Formula  Space group  Functional  Enthalpy of formation [eV per atom]
TiMoP  P-62m  r²SCAN  -0.99
La$_4$Cu$_5$Sb$_8$ (lanthanum copper antimonide)  P4mm, no. 99  r2SCAN+rVV10  -0.77
ordered LiTa$_{0.75}$Nb$_{0.25}$O$_3$  R3, no. 146  r²SCAN  -2.91
Ti$_2$NbO$_6$ (titanium niobium oxide)  C2, no. 5  r²SCAN  -3.09
ZrCuGeAs  P4/nmm, no. 129  r²SCAN  -0.66
α-Ga$_4$GeO$_8$  C2/m, no. 12  r²SCAN  -2.02
CaZnOS  P6$_3$mc, no. 186  r²SCAN  -2.10
Ni2GaO2(BO3)  Pbam  r2SCAN+U  -1.94
Cr3Si-type Nb$_3$Sb  -  r²SCAN  -0.36
InGeSe  R$\bar{3}$m, no. 166  r2SCAN+rVV10  -0.43
Cs$_2$Au$_3$Bi$_4$ intermetallic  Fmmm, no. 69  r²SCAN  -0.28
Mg2ZnS3  Cc  r2SCAN+rVV10  -1.41
Ca$_3$AlAs$_3$ (calcium aluminum arsenide)  Pnma, no. 62  r²SCAN  -1.27
Ta$_4$GaC$_3$ (tantalum gallium carbide)  P6$_3$/mmc, no. 194  r²SCAN  -0.66
Mg$_2$CdSe$_3$ (magnesium cadmium selenide)  Cc, no. 9  r²SCAN  -1.23
BiCuOTe  P4/nmm, no. 129  GGA-PBEsol  -0.58
LaNi$_2$Al$_5$ intermetallic  Immm, no. 71  r²SCAN  -0.64
alpha-Th  -  r²SCAN  0.00
Y4Al2O  I4/mmm  r²SCAN  -1.13
ZrCoZn  Imma  r²SCAN  -0.24
CaAgSi$_2$ (calcium silver silicide)  P2$_1$/m, no. 11  r²SCAN  -0.33
Ti$_3$GeO$_8$  C222, no. 21  r²SCAN  -2.92
YCu4Al2  I4/mmm  r²SCAN  -0.37
Sr$_2$YNbO$_6$ (strontium yttrium niobium oxide)  P2$_1$/c, no. 14  r²SCAN  -3.39